With r2SCAN+rVV10, we obtain for Bi<sub>2</sub>Mn<sub>2</sub>Ca in P-3m1 a mean Ca Bader volume of 15.4 Å^3, a mean Mn Bader volume of 17.9 Å^3 and a mean Bi Bader volume of 43.6 Å^3. Calculations on Mo<sub>2</sub>FeAgO<sub>8</sub> in C2/c with HSE yield a maximum magnitude of the atomic-sphere moment μ(Fe) of 4.05 Bohr magnetons. With r²SCAN, we obtain for BiSn<sub>3</sub>Pd<sub>4</sub>Sr<sub>2</sub> in P-4m2 a ⟨q<sub>Bader</sub>⟩(Sr) of 1.44 e, a ⟨q<sub>Bader</sub>⟩(Pd) of -0.83 e, a ⟨q<sub>Bader</sub>⟩(Sn) of 0.16 e and a ⟨q<sub>Bader</sub>⟩(Bi) of -0.03 e. Calculations on Zn<sub>5</sub>Au<sub>3</sub>La<sub>2</sub> in Ibam with r²SCAN yield a bare plasma frequency ω<sub>pl</sub> of 3.38 eV, a square root of the mean-square Fermi velocity of 4.06 ×10⁵ m/s, a ρ<sub>0</sub> × λ of 18.9 ×10⁻¹⁶ Ω m², an ω<sub>p</sub>,min of 2.98 eV, a Drude plasma energy (maximum over directions) of 3.88 eV and an electrical resistivity times electron mean free path (ρ·λ) for transport along the best axis of 13.9 ×10⁻¹⁶ Ω m². Calculations on BaIrO2 in Cmcm with r²SCAN yield a crystal density of 8.69 g/cc. With r²SCAN, we obtain for europium hafnate (Eu<sub>2</sub>Hf<sub>2</sub>O<sub>7</sub>) in Fd-3m a B/G ratio of 1.76, a speed of longitudinal sound waves of 5.86 km/s, a transverse sound velocity of 3.33 km/s, a mean sound velocity v<sub>m</sub> of 3.71 km/s, a Debye temperature T<sub>D</sub> of 464 K and a minimum phonon thermal conductivity of 1.2 W/(m·K). Calculations on CuPdV<sub>3</sub> in I4mm with r²SCAN yield a shear modulus μ of 56.3 GPa, a Young's modulus (Y) of 151 GPa, a ν of 0.34, a crystal density of 7.99 g/cc, a K of 159 GPa and a universal anisotropy index (5G_V/G<sub>R</sub> + K<sub>V</sub>/K<sub>R</sub> − 6) of 1.4. Calculations on NiCu<sub>3</sub>Br<sub>8</sub> in C2/m with r2SCAN+U+rVV10 yield a magnetization M of 0.00 μ_B/atom. Calculations on AuCeSb in P6<sub>3</sub>/mmc with r2SCAN+rVV10 yield a magnetization M of 0.00 μ_B/atom. With r²SCAN, we obtain for ZnBaOSe in P6<sub>3</sub>mc a Zn quadrupolar coupling magnitude of 21.2 MHz, a max. NQR freq. (Zn) of 6.35 MHz, a principal EFG component V<sub>zz</sub> at the O site of 5.87 ×10²¹ V/m², a η<sub>Q</sub>(O) of 0.00, an O quadrupolar coupling magnitude of 3.63 MHz and a max. NQR freq. (O) of 1.09 MHz. With r2SCAN+U, we obtain for Ba3Fe2RuO9 in P-3m1 a number of electrons in occupied 2p states per O atom of 5.1 and a normalized first moment of the occupied O 2p projected density of states about E<sub>F</sub> of -2.50 eV. Calculations on Al<sub>3</sub>Ir<sub>2</sub>CoZr<sub>3</sub> in P-62m with r²SCAN yield a volume scaling exponent of the magnetic moment of 5.09 and a K of 166 GPa. Calculations on Np<sub>2</sub>BrCl<sub>8</sub> in C2/m with r2SCAN+rVV10 yield an on-site magnetic moment m_Np of 2.53 Bohr magnetons and an on-site magnetic moment m_Br of -0.08 Bohr magnetons. Calculations on KSbNO<sub>3</sub>F<sub>3</sub> in Pbca with r2SCAN + SOC yield a valence-band spin splitting of 0.00 meV, a linear-in-k valence-band spin-splitting parameter of 0.00 eV Å, a conduction-band spin splitting of 0.00 meV and a conduction-band spin-splitting constant α of 0.00 eV Å. Calculations on antimony(III) sulfide (Sb<sub>2</sub>S<sub>3</sub>) in C2/m with r2SCAN+rVV10 yield a number of electrons in occupied 5s states per Sb atom of 1.8, an antimony 5s band centre (filled states only, valence band top at zero) of -8.31 eV, a number of electrons in occupied 5p states per Sb atom of 2.4, a number of electrons in occupied 3p states per S atom of 4.6 and a sulfur 3p band centre (filled states only, valence band top at zero) of -2.71 eV. Calculations on PtGd<sub>2</sub> in Pnma with r²SCAN yield a width of the energy range where the principal components of Re ε differ in sign of 0.00 eV and a ⟨ε<sub>2</sub>^inter⟩ (800–2500 nm) of 29.